Formula  Symmetry  Case  Functional  Remark  Result
one additional Ar atom incorporated in an amorphous WN matrix  -  in one cell, at the most stable site, with nearby atoms W 2.54, N 2.59, N 2.62, N 2.64, N 2.68, W 2.90, W 2.92, W 3.15, W 3.19 Å away, without zero-point energy  PBEsol on rescaled r²SCAN geometries  not checked against measurements; a most stable site has a host atom moved to another place, and a lower one may have been missed; a learned potential made the glass  solution energy at the most stable site (per atom, from Ar gas) 4.30 eV
PhNH2 on bare ZrN(100)  -  adsorbed as the whole molecule, 0.73 per square nanometre  vdW-DF2  -  shortest bond from adsorbate N to surface Zr 2.58 Å
the gas-phase abstraction Mo((CH3)3CN)2(N(CH3)2)2 + H → Mo((CH3)3CN)2(CH3NCH2)(N(CH3)2) + H2  -  -  PBE0-D3(BJ)//ωB97X-D3(BJ)  the same calculation in ωB97M-V missed its lab check on transition metals' reaction enthalpies  reaction enthalpy at 298 K -61.3 kJ/mol
aluminum  Fm-3m  Mo impurity  optB86b-vdW on r²SCAN geometries  the same calculation in r2SCAN missed its lab check on differences between solutes  equilibrium activation energy of diffusion by vacancies, from its most stable site 2.73 eV